Calculated properties

crystal, space group, system, functional, remark, ionisation energy [eV], expt.
Pb2PdCl6, P21/c, "(001) surface, 12.1 Å film", HISS+SOC, -, 7.9, -
LaZnPO (1 0 1), No. 129, slab thickness = 7.3 Å, AM05, -, 2.9, -
WMoSSe3, No. 11, "2D form, 1 ML", r²SCAN+D3(BJ)-ATM, doubtful, 5.7, -
CdZnS2 (1 1 0), No. 122, slab thickness = 6.0 Å, vdW-DF-cx, -, 5.8, -
YCuOSe, P4/nmm, "(100) surface, 5.8 Å film", HSE06, -, 3.9, -
CoPSe (0 0 1), No. 61, slab thickness = 16.6 Å, HSE12, -, 5.5, -
stibnite (Sb2S3), -, "2D form, 2-layer", HSE06@PBE, -, 5.8, -
La2SnSe5, Pbam, "(100) surface, 8.1 Å film", r²SCAN+SOC, -, 6.0, -
Cd2Zn3S2Se3, Imm2, "(100) surface, 4.0 Å film", BEEF-vdW, -, 5.9, -
Na3BiO4 (1 1 0), No. 13, slab thickness = 8.5 Å, r2SCAN, doubtful: the cell's symmetry or starting geometry may have kept it from a lower structure, 4.4, -
In4PAsSb2, P3m1, "(11-20) surface, 11.0 Å film", MS0, -, 4.8, -
RbAmO2F2 (11-20), No. 166, slab thickness = 8.5 Å, HSE06, -, 5.6, -
MgSn2As2, -, "(11-20) film, about 8 Å thick (on the ordered crystal's own axes), with Ge for the outermost Sn", r2SCAN, -, 4.8, -
FrLuS2, R-3m, "(11-20) surface, 7.9 Å film", HSE06, -, 4.7, -
Ba3MgGe2 (0 1 0), No. 72, slab thickness = 15.3 Å, HSE12+SOC, -, 2.2, -
Rb4GaI5 (1 0 0), No. 79, slab thickness = 5.6 Å, WC, -, 5.0, -
Ga2Al5N7, C2/m, "(001) surface, 12.8 Å film", HSE06, -, 5.7, -
SnI2O6F2, -, "substitutional P impurity at the O site (site 1 of 3) in a sheet, substitution level 1/18", WC, doubtful, 6.4, -
scheelite-type KTcO4 (0 0 1), -, slab thickness = 6.3 Å, HSE06, -, 8.7, -
Ba5P4 (0 0 1), No. 64, slab thickness = 12.5 Å, mBEEF, -, 2.2, -
KGeF3 (1 0 0), No. 11, slab thickness = 13.5 Å, sX-LDA, -, 5.9, -
AgGaP2Se6, No. 163, "2D form, 2-layer", HSE06+D3, -, 6.1, -
NbOBr2, No. 2, "2D form, 2-layer", HSE12s, -, 6.5, -
Sb2S2Te, No. 160, "2D form, 1 ML", vdW-DF3-opt2, doubtful, 5.2, -
MgCN2 (0 1 0), No. 62, slab thickness = 8.1 Å, PBEsol, -, 5.4, -
Ge3C2 (1 1 0), No. 44, slab thickness = 11.4 Å, r2SCAN, -, 4.8, -
LuTaO4 (1 1 0), No. 12, slab thickness = 11.3 Å, HSE06, -, 7.6, -
In2B2As3Sb (0 1 0), No. 8, slab thickness = 7.4 Å, r2SCAN, -, 4.7, -
CuIrS2 (1 0 0), No. 10, slab thickness = 11.8 Å, r2SCAN, -, 4.1, -
16H polytype of CdI2, P63mc, "sheet, 3 layers", r²SCAN+D3(BJ), -, 6.6, -
Ga6Te5Se, -, "substitutional Hg impurity at the Ga site (site 2 of 6) in a sheet, substitution level 1/18", r²SCAN+D3(BJ)-ATM, doubtful, 5.2, -
PbS (11-20), No. 194, slab thickness = 4.1 Å, PBEsol, -, 4.8, PbS (Fm-3m): ionisation energy = 5 eV (photoemission threshold)